Simulation summary

wurtzite-structure GaN with 8.33% of its cation sites occupied by In, (0001)-oriented film at +1% biaxial strain, single Ga44In4N48 special quasirandom structure by DFT (r2SCAN) (remark: not checked against measurements) → static k value perpendicular to the c-axis at fixed strain 10.22, static relative permittivity εr along c at constant strain 11.10
reaction Mo(N(CH3)2)2* → Mo(N(CH3)2)* + N(CH3)2* on Si-terminated Mo3Si(110) by harmonic transition-state theory on RPBE//rev-vdW-DF2 → log10(kf/s⁻¹) at 200 °C 10.1, log10(kf/s⁻¹) at 300 °C 10.7, log10(kf/s⁻¹) at 400 °C 11.2, log10 of the reverse rate constant in s⁻¹ at 300 °C, per site at unit coverages 13.1
beta-gallium oxide, Cr replacing Ga, Ga_oct site, q = 0, total spin moment 3 μB per defect, 1×10²⁰ defects cm⁻³ by HSE06 (partly with r2SCAN force constants) + T-matrix and Boltzmann transport (remark: the same calculation in r2SCAN missed its lab check; leaves out scattering by the defect's spin or reorientation) → average phonon-defect scattering rate at 1.5 THz 0.22 ns⁻¹, average phonon-defect scattering rate at 2 THz 0.89 ns⁻¹, average phonon-defect scattering rate at 3 THz 3.1 ns⁻¹, average phonon-defect scattering rate at 4 THz 17 ns⁻¹, average phonon-defect scattering rate at 6 THz 40 ns⁻¹
HfSiO4/Si(001) interface, Si dangling bond (backed by three Si) (charge 0; spin moment 1 μB; 0.6 Å into the Si from the interface; nearest its centre are Si at 0.0 Å, Si at 2.3 Å and Si at 2.3 Å) in a stack by PBEsol on HSE06 geometries (remark: atoms' shifts narrowly missed their lab check; one small model of the interface) → defect-induced initial-state Si 2p core-level shift for one atom 3.7 Å from the defect center 0.01 eV, defect-induced initial-state Si 2p core-level shift for one atom 3.8 Å from the defect center 0.00 eV, defect-induced Si 2p XPS binding energy shift in the initial-state approximation, averaged over 2 atoms located 3.9 Å from the center of the defect 0.01 eV, defect-induced initial-state O 1s core-level shift for one atom 4.0 Å from the defect center 0.00 eV, defect-induced initial-state Si 2p core-level shift for one atom 4.0 Å from the defect center 0.01 eV, defect-induced Si 2p XPS binding energy shift in the initial-state approximation, averaged over 2 atoms located 4.1 Å from the center of the defect 0.01 eV
gallium- and niobium-codoped HfO2, space group Pbcn (No. 60), cation-site fractions 12.5% Ga and 12.5% Nb, fully relaxed, single Hf24Ga4Nb4O64 SQS by r2SCAN+rVV10 → cell volume normalized per cation site 35.27 Å³
aqueous acid–base equilibrium C5H10NO2⁺ ⇌ H⁺ + C5H9NO2, ligand, in any protonation state: L-prolinate by ωB97M-V/SMD//B3LYP-D4 with 12 explicit outer waters plus a DLPNO-CCSD(T) correction found without them (remark: the method's mean absolute error on like measurements is 1.0 log units) → pK_a at 25 °C 0.7
H2O adsorbed on the silicon-terminated (112) face of tetragonal MoSi2 already covered with 14.5 oxygen atoms per square nanometer, in-plane cell area 1.24 nm² by rev-vdW-DF2 (remark: the surface itself rearranges; the layer has a lower arrangement that the search missed; may include a further rebuilding of the surface) → shortest O–Si bond length between adsorbate and surface 1.86 Å, longest O–H bond in the adsorbed species 1.04 Å
an isolated pair of neutral K and I atoms, lowest electronic state found, head-on collision, by centre-of-mass energy by scalar-relativistic CCSD(T) (remark: not checked against measurements) → minimum interatomic separation R_min in a collision at 1 eV 2.170 Å, minimum interatomic separation R_min in a collision at 3 eV 2.062 Å, minimum interatomic separation R_min in a collision at 10 eV 1.830 Å, minimum interatomic separation R_min in a collision at 30 eV 1.515 Å, minimum interatomic separation R_min in a collision at 100 eV 1.174 Å, minimum interatomic separation R_min in a collision at 300 eV 0.871 Å
CHCO* on Ir(111) by RPBE//rev-vdW-DF2 (remark: the same calculation in rev-vdW-DF2 missed its lab check) → formation energy E_f with respect to gaseous CH4, H2O and H2 3.11 eV
EtOH adsorbed on bare α-Al2O3(0001), undissociated, 0.73 molecules/nm² by HSE06-D3//r2SCAN+rVV10 → adsorption energy, negative when adsorption is favourable -1.76 eV
loss of CO from Pt(C2H4)(CO)2 to give Pt(C2H4)(CO) in the gas phase by r2SCAN-D4//ωB97X-D3(BJ) (remark: not checked against measurements) → bond dissociation energy (BDE) at 0 K 1.62 eV
non-crystalline SiO2 with 4.1 surface OH groups per square nanometer, reaction O-H* + Hf(NMe2)4 → O-Hf(NMe2)3* + HNMe2 (Hf(NMe2)4 = tetrakis(dimethylamido)hafnium) at a full inhibitor layer of pivalic acid (bound by tBuCOOH + OH* → C5H9O2* + H2O; 2.8 per nm²), less one molecule per cell,, in-plane cell area 1.45 nm², pressure of the gas 10 Pa by transition-state theory on rev-vdW-DF2//r2SCAN+rVV10 (remark: not checked against measurements; from a constrained structure, not a true saddle; one patch of a glass that a learned potential made; the slab has a lower form; the true top may be higher; with estimated vibrations) → Arrhenius activation energy referenced to the adsorbed state at 250 °C 0.47 eV, log10 of the rate constant from the adsorbed state in s⁻¹ at 250 °C 5.4, log10(k_−1/s⁻¹) for the reverse step at 250 °C 0.1, log10 γ (γ = reaction probability per collision) at 250 °C -6.6
dissociative electron attachment to gas-phase CuO2 yielding O⁻ and CuO by B2GP-PLYP-D3(BJ)//ωB97X-D3(BJ) (remark: not checked against measurements; the double hybrid and the other functionals disagree; a ground state's spin is unsure) → thermodynamic energy threshold E_thr at 0 K 0.32 eV
reaction CO* → C* + O* on Ni/Si-terminated NiSi(111) precovered with 13.0 Si per nm², in-plane cell area 1.16 nm² by harmonic transition-state theory on r2SCAN+rVV10//rev-vdW-DF2 (remark: the same calculation in rev-vdW-DF2 missed its lab check on clean surfaces' barriers; the surface itself rearranges) → log10(kf/s⁻¹) at 200 °C 5.5, log10(kf/s⁻¹) at 300 °C 6.7, log10(kf/s⁻¹) at 400 °C 7.5, log10 of the reverse rate constant in s⁻¹ at 300 °C, per site at unit coverages -4.3, log10 of the reactive sticking probability at 300 °C -7.5
neutral N atom interacting with a neutral Cr atom in vacuum, vs. Ecm, classical scattering on the repulsive part of V(r), lowest state found by scalar-relativistic CCSD(T) (remark: not checked against measurements) → σMT(E = 100 eV) 1.88 Å², σMT(E = 300 eV) 1.13 Å², σMT(E = 1000 eV) 0.535 Å², σMT(E = 3000 eV) 0.219 Å²
non-crystalline In–Ga–Zn oxide with [In]:[Ga]:[Zn] = 4:1:1, O atom (bonded to 3 In at 2.11 to 2.21 Å), defect-free quenched configuration #1 by r2SCAN with semicore states (remark: such values missed their lab check; a learned potential made the glass) → ¹⁷O quadrupole coupling constant (C_Q) 4.41 MHz
Si (silicon), Ar interstitial, defect charge q = 0, n_def = 1 × 10^20 cm^-3, T = 300 K, RTA solution by HSE06 (partly with r2SCAN force constants) + T-matrix and Boltzmann transport (remark: the same calculation in r2SCAN missed its lab check) → frequency at which the cumulative κL reaches 50% of its total 1.5 THz, MFP below which phonons contribute 50% of the lattice thermal conductivity 2300 nm
a-InZnO (In:Zn = 1:3), O atom (bonded to 2 In and 2 Zn; 3.54 Å from the defect) at an O vacancy (charge 0; the missing O was bonded to 2 In and 2 Zn; nearest metals Zn at 1.6 Å, Zn at 1.8 Å, In at 1.9 Å, In at 2.8 Å and Zn at 2.9 Å) by DFT (r2SCAN) (remark: not checked against measurements; a learned potential made the glass; with the core hole its sign may differ) → initial-state ΔBE(O 1s) vs. the O mean in the defect-free film 0.24 eV, ΔEB(O 1s, initial state) with respect to the same site in the defect-free cell -0.12 eV
non-crystalline AlOF, reaction Al(NMe2)2* + F* + Ga(NMe2)3(g) → Al(NMe2)3* + GaF(NMe2)2(g) at a top Al atom (originally bonded to 4 F and 2 O), 1.39 nm² supercell with the surface rebuilt by ωB97M-V//r2SCAN+rVV10 (remark: not checked against measurements; a state may be metastable; one site of one small amorphous model) → ligand uptake energy (negative = exothermic) 2.25 eV
rhombohedral lanthanum aluminate, H_i migration, path: the lowest for long-range travel, charge +1 by hybrid DFT (HSE06) (remark: an unconfirmed saddle; not checked against measurements) → migration energy 0.21 eV
H atom transfer from adsorbed C2H4 to the Al-terminated RuAl(100) surface, leaving CH2CH* by harmonic transition-state theory on optB88-vdW//rev-vdW-DF2 (remark: the same calculation in rev-vdW-DF2 missed its lab check on barriers) → log10(kf/s⁻¹) at 200 °C 0.7, log10(kf/s⁻¹) at 300 °C 2.8, log10(kf/s⁻¹) at 400 °C 4.3, log10 of the reverse rate constant in s⁻¹ at 300 °C, per site at unit coverages 5.2, log10 of the reactive sticking probability at 300 °C -5.0
clean tungsten (110) surface, reaction [CH3S]* + MoCl5 → Cl* + [CH3S]MoCl4* at a full inhibitor layer of methanethiol (bound by MeSH → CH3S* + ½ H2; 8.1 per nm²), in-plane cell area 1.48 nm², pressure of the gas 10 Pa by transition-state theory on rev-vdW-DF2//r2SCAN+rVV10 (remark: not checked against measurements; a lower path may exist; a product has no bond to the surface, and might desorb; each molecule is taken to wait as the bound ion; from a constrained structure, not a true saddle; with estimated vibrations) → log10(k_−1/s⁻¹) for the reverse step at 400 °C -5.9
Rh(111)/Si-terminated 3C-SiC(111) coincidence interface containing S, areal solute density 1/0.75 nm⁻², commensurate 4:3 surface cells, θ = 30°, ε(SiC) = 0.7%, 0.7% by DFT (r2SCAN) (remark: this method missed its lab check; an idealized interface, with no sites tried inside the SiC; the conductor would break within itself first) → Rice-Wang embrittlement energy per solute atom, signed negative for embrittlers and positive for cohesion enhancers, solute ending up on the Rh fracture surface -2.78 eV, solute-induced change in work of separation, with the solute on the Rh side after fracture -0.59 J/m^2
gaseous [AlF3]2 by PBE0-D3(BJ) → molecular dipole moment 0.01 D, HOMO level -12.02 eV, theoretical HOMO/LUMO gap, ΔEH-L 10.56 eV, E_ZPVE 46.7 kJ mol⁻¹, standard-state entropy at 298 K 388 J/(mol K), strongest IR band position (harmonic) 977 cm-1